Calculated properties

Q: What does r²SCAN give for Bi incorporated on the Ge sublattice (Bi_Ge) (site 2 of 2) in ordered Hf0.5Zr0.5GeO4 [I-4] (1 in 4)?
A: The net spin moment of the cell is 1 μB and the largest spin moment on one atom is 0.164 μB.

Task: estimate the HSE result for a 2D sheet of ordered Mo0.25W0.75S2 (remark: doubtful: it includes the strain energy of another functional's geometry).
Answer: energy of mixing from MoS2 and WS2 as such sheets -1.664 meV/atom

Q: What does AM05 give for the (11-20) Al3P2As surface [P3m1] (7.9 Å film)?
A: The ionization potential is 5.38 eV.

Q: What does LDA give for Cu3PtAl12 [Im-3m]?
A: The density of states within about 0.4 eV of the Fermi level is 0.340 states/eV per atom.